When bis(ethylcyclopentadienyl)ruthenium adsorbed on a full inhibitor layer of butyltrihydroxysilane (bound by Si(nBu)(OH)3 + H* → SiC4H11O2* + H2O; 2.8 per nm²), less one molecule per cell, on a-SiO2 (4.1 OH/nm²) (in-plane cell area 1.45 nm²) is calculated with transition-state theory on HSE06-D3(BJ)//r2SCAN+rVV10 (remark: not checked against measurements; one patch of a glass that a learned potential made; the slab has a lower form; with estimated vibrations), the Arrhenius activation energy of molecular desorption (250 °C) is 0.99 eV, the log10 of the rate constant of molecular desorption in s⁻¹ (150 °C) is 6.4, the log10 of the rate constant of molecular desorption in s⁻¹ (250 °C) is 8.7 and the log10 of the rate constant of molecular desorption in s⁻¹ (350 °C) is 10.2.

We ran transition-state theory on rev-vdW-DF2//r2SCAN+rVV10 on MoO2Cl2 adsorbed on a full inhibitor layer of butanal (bound by butanal → C4H7O* + ½ H2; 3.8 per nm²), less one molecule per cell, on bare Ru(0001) (1.57 nm² cell) (remark: not checked against measurements; with estimated vibrations) and found that its Arrhenius activation energy of molecular desorption (400 °C) is 2.60 eV, its log10 of the rate constant of molecular desorption in s⁻¹ (250 °C) is -7.7, its log10 of the rate constant of molecular desorption in s⁻¹ (400 °C) is -2.0 and its log10 of the rate constant of molecular desorption in s⁻¹ (550 °C) is 1.5.

We ran transition-state theory on rev-vdW-DF2//r2SCAN+rVV10 on AlCl3 adsorbed on a full inhibitor layer of butanethiol (bound by BuSH → C4H9* + S* + ½ H2; 2.7 per nm²) on bare W(110) (1.48 nm² cell) (remark: not checked against measurements; the inhibitors move aside, over an unknown barrier; with estimated vibrations) and found that its Arrhenius activation energy of molecular desorption (250 °C) is 1.59 eV, its log10 of the rate constant of molecular desorption in s⁻¹ (150 °C) is -2.3, its log10 of the rate constant of molecular desorption in s⁻¹ (250 °C) is 1.4 and its log10 of the rate constant of molecular desorption in s⁻¹ (350 °C) is 3.8.

When (1-ethyl-1,4-cyclohexadiene)(ethylbenzene)ruthenium adsorbed on a full inhibitor layer of acetic acid (bound by AcOH + NH2* → C2H3O2* + NH3; 4.3 per nm²) on a-Si3N4 with 4.3 NH2/nm² and 4.3 NH/nm² (in-plane cell area 1.16 nm²) is calculated with transition-state theory on rev-vdW-DF2//r2SCAN+rVV10 (remark: not checked against measurements; crowded by its periodic images; one patch of a glass that a learned potential made; the slab has a lower form; with estimated vibrations), the Arrhenius activation energy of molecular desorption (250 °C) is 0.72 eV, the log10 of the rate constant of molecular desorption in s⁻¹ (150 °C) is 10.5 and the log10 of the rate constant of molecular desorption in s⁻¹ (250 °C) is 12.1.